Relaxed structures from a DFT study of a Ge dangling bond (backed by three Si) near the interface of SiO2 on relaxed Si0.75Ge0.25(001)

They can include metastable forms and reference structures, such as a clean host or a free molecule. Learned potentials proposed many of the starting structures, and made any amorphous part.

A reaction's end (ClGe24H4O72Si112, net moment 1 μB), relaxed in HSE06:
213
Lattice="10.9898 0 0 0 10.9898 0 0.0872 0.6446 30.3031" pbc="T T T"
H 2.698 8.339 0.018
Ge 6.875 0.888 0.162
O 10.58 5.273 0.173
O 10.969 0.309 0.342
O 3.636 0.024 0.431
O 5.202 9.012 0.412
Ge 1.704 7.317 0.555
H 6.272 2.315 0.735
Si 4.678 4.805 0.74
Si 0.989 1.504 0.815
Si 6.611 6.269 0.771
Si 9.496 4.35 0.945
Si 9.941 10.129 0.851
Si 5.767 8.219 1.741
Si 2.794 0.431 1.81
Si 2.87 5.745 1.916
Si 8.272 0.198 2.033
Si 0.166 8.486 1.996
Si 5.508 3.156 2.141
Si 10.874 2.963 2.176
Si 8.236 5.679 2.314
Si 6.944 9.699 3.249
Si 4.166 1.639 3.3
Si 1.467 4.347 3.278
Si 4.222 7.124 3.268
Si 1.591 9.857 3.26
Si 9.71 7.169 3.364
Si 9.547 1.584 3.474
Si 6.949 4.26 3.588
Ge 5.532 0.141 4.613
Ge 0.084 0.169 4.669
Si 2.818 2.996 4.683
Ge 0.073 5.704 4.691
Si 2.89 8.491 4.672
Si 8.342 8.495 4.726
Ge 5.511 5.727 4.766
Si 8.305 2.928 4.905
Ge 6.893 1.51 6.149
Ge 1.447 1.614 6.086
Si 4.141 4.324 6.126
Si 9.703 4.339 6.148
Ge 1.481 7.118 6.076
Ge 6.965 7.117 6.129
Si 4.187 9.822 6.098
Si 9.696 9.818 6.117
Si 2.825 0.2 7.457
Si 8.334 0.173 7.497
Si 5.516 2.948 7.479
Si 0.066 2.97 7.49
Si 2.806 5.702 7.482
Si 8.326 5.698 7.491
Si 0.063 8.456 7.477
Si 5.555 8.492 7.479
Si 4.155 1.589 8.832
Si 9.678 1.593 8.823
Si 1.449 4.318 8.829
Si 6.947 4.295 8.809
Si 4.176 7.098 8.804
Si 9.668 7.09 8.831
Si 1.463 9.811 8.818
Si 6.948 9.814 8.835
Si 2.821 2.972 10.188
Si 8.328 2.956 10.182
Ge 0.031 5.665 10.194
Ge 5.536 5.681 10.167
Si 2.831 8.452 10.189
Si 8.298 8.457 10.182
Ge 0.067 11.185 10.201
Ge 5.556 11.196 10.204
Ge 1.47 1.619 11.62
Ge 6.966 1.614 11.618
Si 4.164 4.314 11.576
Si 9.654 4.287 11.601
Ge 1.453 7.05 11.583
Ge 6.926 7.081 11.588
Si 4.184 9.801 11.579
Si 9.647 9.797 11.553
Si 8.292 5.664 12.937
Si 10.985 8.412 12.885
Si 2.873 11.188 12.948
Si 0.055 2.986 13.001
Si 5.562 3.028 12.954
Si 2.799 5.625 12.976
Si 5.512 8.437 12.972
Si 8.346 11.169 12.959
Si 1.39 9.791 14.133
Si 4.267 1.612 14.284
Si 9.669 1.607 14.317
Si 9.667 6.997 14.272
Si 4.089 7.062 14.301
Si 6.985 9.755 14.269
Si 1.452 4.288 14.417
Si 6.889 4.414 14.352
Si 8.299 3.022 15.619
Si 2.648 8.427 15.558
Si 8.348 8.386 15.626
Ge 0.086 11.151 15.614
Ge 5.694 11.186 15.635
Si 2.832 2.837 15.72
Ge 0.07 5.737 15.796
Ge 5.473 5.817 15.771
Ge 3.762 10.161 16.678
Si 2.024 0.832 16.811
Si 10.125 9.352 16.828
Si 7.117 1.588 16.994
Si 0.879 7.71 16.965
Si 4.199 4.242 17.053
Si 6.899 7.25 17.109
Ge 9.765 4.138 17.159
H 10.774 3.072 17.608
O 8.333 0.97 17.934
O 7.555 6.122 18.069
H 3.955 9.767 18.132
Si 5.46 2.633 18.234
O 3.268 5.064 18.17
O 6.31 8.382 18.152
O 9.724 9.777 18.374
O 1.846 0.682 18.472
O 4.334 1.508 18.636
O 1.095 7.594 18.615
Si 8.734 5.411 18.905
Si 8.823 10.924 19.069
O 0.863 5.108 19.293
Si 2.901 1.508 19.383
O 2.228 2.954 19.367
Si 2.354 4.528 19.395
O 9.749 6.57 19.434
O 6.063 3.148 19.643
Si 6.446 9.032 19.628
Si 0.357 6.6 19.658
O 7.474 10.268 19.67
O 4.995 9.559 20.144
O 9.694 0.675 20.226
O 8.056 4.726 20.212
Si 6.61 4.201 20.713
O 6.96 7.946 20.727
O 2.959 4.906 20.832
O 5.523 5.388 20.842
O 3.163 1.056 20.898
O 3.776 7.366 20.867
O 0.73 6.897 21.194
Si 4.096 5.876 21.398
Si 4.185 8.846 21.36
Si 10.282 11.307 21.695
O 2.875 9.657 21.814
O 0.88 0.509 21.898
O 10.004 9.74 21.927
O 6.781 3.424 22.105
Si 2.454 11.205 22.073
Si 6.722 8.004 22.333
O 5.255 8.665 22.582
O 9.504 1.162 22.82
Si 0.42 6.634 22.754
O 6.853 6.524 22.937
O 4.02 5.83 23.003
O 10.913 5.146 23.149
O 10.116 7.493 23.144
O 7.818 8.914 23.059
Si 9.418 8.921 23.174
O 2.985 0.608 23.543
Si 6.367 3.062 23.616
O 1.74 6.972 23.632
O 5.035 2.172 23.686
Si 9.087 1.839 24.223
O 7.524 2.159 24.244
Si 3.086 6.301 24.238
O 9.939 3.172 24.413
O 6.191 4.451 24.433
Si 7.03 5.835 24.389
Si 10.034 4.762 24.46
O 8.582 5.46 24.544
Si 3.961 1.372 24.581
O 9.748 9.508 24.605
O 2.774 5.013 25.14
O 3.885 7.365 25.148
O 3.095 2.45 25.398
O 9.348 0.908 25.502
O 6.475 6.881 25.498
O 4.652 11.385 25.681
O 10.807 5.191 25.804
Si 9.994 10.475 25.829
O 0.604 10.613 25.986
Si 3.181 3.852 26.169
Si 5.122 7.479 26.19
O 5.241 9.027 26.628
O 4.607 4.085 26.888
Si 4.458 10.402 26.962
O 9.362 9.847 27.178
O 2.874 10.156 27.163
O 2.169 3.828 27.395
Si 10.579 5.059 27.389
Si 1.421 10.794 27.361
O 4.858 6.609 27.527
O 1.415 1.36 27.735
O 9.094 5.567 27.781
O 10.729 3.52 27.911
Si 5.13 5.092 28.036
O 0.694 6.028 28.091
Si 1.195 2.869 28.218
O 6.69 4.729 28.178
O 4.958 10.988 28.398
Cl 7.929 1.709 28.531
O 0.635 9.98 28.514
Si 10.074 9.485 28.576
Si 7.955 5.396 28.904
O 10.126 7.917 28.87
Si 0.31 6.922 29.387
O 4.438 4.944 29.496
O 7.428 6.798 29.573
O 1.556 2.95 29.783
O 9.309 10.175 29.811
Si 5.072 11.1 30.017
O 8.529 4.444 30.105

A reaction's end (ClGe24H3O72Si112), relaxed in HSE06:
212
Lattice="10.9898 0 0 0 10.9898 0 0.0872 0.6446 30.3031" pbc="T T T"
H 2.729 8.339 0.059
O 10.629 5.263 0.164
O 10.915 0.338 0.348
O 3.47 10.928 0.411
O 5.232 9.086 0.467
Ge 6.597 1.113 0.554
Ge 1.728 7.311 0.569
Si 4.707 4.743 0.715
Si 0.944 1.523 0.827
Si 6.59 6.292 0.763
Si 9.88 10.158 0.835
Si 9.492 4.397 0.927
Si 2.722 0.407 1.825
Si 5.756 8.227 1.766
Si 5.631 2.928 1.898
Si 2.884 5.701 1.914
Si 0.132 8.486 1.97
Si 8.222 0.186 2.089
Si 10.824 2.973 2.18
Si 8.217 5.691 2.305
Si 4.179 1.617 3.245
Si 1.452 4.327 3.271
Si 4.209 7.101 3.265
Si 6.939 9.66 3.301
Si 1.551 9.829 3.267
Si 9.703 7.159 3.363
Si 9.539 1.559 3.493
Si 6.94 4.157 3.472
Ge 5.509 0.122 4.612
Ge 0.072 0.143 4.681
Si 2.824 2.969 4.651
Ge 5.51 5.642 4.692
Ge 0.067 5.689 4.685
Si 2.869 8.462 4.666
Si 8.344 8.457 4.751
Si 8.283 2.91 4.892
Ge 6.877 1.491 6.142
Ge 1.458 1.584 6.069
Si 4.135 4.295 6.107
Si 9.691 4.316 6.134
Ge 6.953 7.039 6.09
Ge 1.467 7.097 6.079
Si 4.171 9.792 6.091
Si 9.686 9.797 6.132
Si 5.548 8.439 7.446
Si 2.821 0.173 7.458
Si 0.067 2.945 7.467
Si 5.505 2.926 7.474
Si 2.803 5.677 7.469
Si 8.32 5.665 7.489
Si 0.057 8.436 7.485
Si 8.319 11.146 7.495
Si 4.148 1.566 8.83
Si 9.676 1.573 8.813
Si 1.443 4.294 8.816
Si 6.938 4.27 8.808
Si 4.169 7.072 8.796
Si 9.657 7.067 8.829
Si 1.456 9.79 8.822
Si 6.936 9.775 8.813
Si 8.326 2.935 10.177
Si 2.813 2.952 10.182
Ge 11.016 5.642 10.187
Ge 5.529 5.661 10.165
Si 2.828 8.43 10.186
Si 8.289 8.437 10.178
Ge 0.059 11.168 10.2
Ge 5.549 11.165 10.19
Ge 1.462 1.603 11.618
Ge 6.961 1.588 11.607
Si 4.155 4.295 11.572
Si 9.648 4.27 11.597
Ge 1.446 7.03 11.579
Ge 6.918 7.065 11.586
Si 4.178 9.783 11.578
Si 9.637 9.78 11.55
Si 5.557 3.007 12.947
Si 8.288 5.651 12.933
Si 10.979 8.397 12.882
Si 2.868 11.174 12.945
Si 0.049 2.971 13.001
Si 2.793 5.608 12.975
Si 5.507 8.424 12.974
Si 8.341 11.153 12.959
Si 1.384 9.78 14.131
Si 4.263 1.598 14.285
Si 9.663 1.594 14.317
Si 6.883 4.401 14.346
Si 4.082 7.049 14.3
Si 9.66 6.986 14.272
Si 6.978 9.745 14.274
Si 1.445 4.275 14.418
Si 8.293 3.014 15.617
Si 2.643 8.418 15.556
Si 8.344 8.378 15.63
Ge 0.085 11.143 15.615
Ge 5.689 11.178 15.643
Si 2.829 2.828 15.721
Ge 0.063 5.728 15.796
Ge 5.472 5.809 15.77
Ge 3.755 10.151 16.682
Si 2.021 0.826 16.821
Si 10.121 9.349 16.831
Si 7.115 1.587 17.001
Si 0.873 7.703 16.96
Si 4.197 4.237 17.052
Si 6.894 7.248 17.116
Ge 9.756 4.132 17.16
H 10.763 3.066 17.61
O 8.339 0.976 17.934
O 7.543 6.116 18.076
H 3.945 9.75 18.135
Si 5.457 2.634 18.245
O 3.27 5.069 18.165
O 6.313 8.384 18.16
O 9.727 9.781 18.378
O 1.847 0.686 18.484
O 4.338 1.5 18.643
O 1.089 7.59 18.61
Si 8.725 5.405 18.908
Si 8.83 10.932 19.071
O 0.864 5.105 19.289
Si 2.906 1.512 19.393
O 2.243 2.962 19.37
Si 2.359 4.537 19.395
O 9.744 6.563 19.431
Si 6.449 9.045 19.633
O 6.039 3.163 19.658
Si 0.353 6.595 19.653
O 7.478 10.28 19.671
O 4.997 9.575 20.146
O 9.702 0.69 20.225
O 8.047 4.725 20.219
Si 6.6 4.21 20.729
O 6.964 7.967 20.738
O 2.961 4.927 20.829
O 3.166 1.074 20.912
O 5.522 5.404 20.869
O 3.778 7.387 20.878
O 0.728 6.897 21.187
Si 4.09 5.897 21.41
Si 4.186 8.869 21.367
Si 10.286 11.335 21.701
O 2.877 9.679 21.826
O 0.884 0.535 21.916
O 10.006 9.769 21.93
O 6.775 3.433 22.12
Si 2.46 11.228 22.093
Si 6.724 8.036 22.344
O 5.257 8.696 22.588
Si 0.402 6.649 22.746
O 9.504 1.198 22.818
O 3.996 5.856 23.015
O 6.854 6.558 22.952
O 10.086 7.501 23.107
O 7.817 8.955 23.068
O 10.898 5.162 23.152
Si 9.419 8.942 23.17
O 2.994 0.627 23.564
Si 6.368 3.086 23.638
O 1.714 7.009 23.628
O 5.035 2.2 23.72
Si 9.09 1.859 24.231
Si 3.064 6.354 24.243
O 7.526 2.181 24.265
O 9.93 3.197 24.437
O 6.193 4.483 24.443
Si 7.021 5.874 24.406
Si 10.023 4.789 24.469
Si 3.947 1.414 24.61
O 8.574 5.495 24.567
O 9.786 9.505 24.601
O 3.868 7.442 25.124
O 2.751 5.085 25.17
O 3.058 2.509 25.38
O 9.368 0.908 25.494
O 6.45 6.931 25.501
O 4.627 11.461 25.748
O 10.809 5.225 25.802
Si 10.015 10.475 25.828
O 0.624 10.607 26.007
Si 3.157 3.9 26.173
Si 5.095 7.548 26.181
O 5.219 9.089 26.65
O 4.597 4.124 26.867
Si 4.462 10.471 27.032
O 9.366 9.845 27.168
O 2.88 10.231 27.259
O 2.162 3.858 27.415
Si 10.575 5.126 27.387
Si 1.406 10.833 27.398
O 4.8 6.663 27.501
O 1.341 1.407 27.729
O 9.095 5.66 27.766
O 10.713 3.595 27.938
Si 5.114 5.152 27.998
O 6.686 4.846 28.121
O 0.694 6.105 28.067
Si 1.168 2.915 28.233
O 0.612 10.016 28.544
O 4.994 11.048 28.467
Si 10.052 9.515 28.589
Cl 7.662 1.979 28.917
Si 7.942 5.494 28.877
O 10.118 7.958 28.944
Si 0.325 6.956 29.396
O 4.425 4.984 29.455
O 7.402 6.885 29.559
O 1.536 2.963 29.798
O 9.252 10.24 29.78
O 8.509 4.55 30.082
Si 5.008 11.168 30.097
